Computed values

## bare Rh(111), surface Rh atom (bonded to 2 H and 9 Rh; 0.2 Å above the adsorbate-free surface's top heavy atom) beside intact adsorbed H2, coverage 1.01 per nm²
r2SCAN+rVV10 results
remark: partly dissociated, with a bond stretched by over 18%; at best metastable, as a reacted form is lower
Rh–H bond length: 1.63 angstrom
Rh-Rh bond length (min): 2.70 angstrom
maximum Rh–Rh bond length: 2.77 angstrom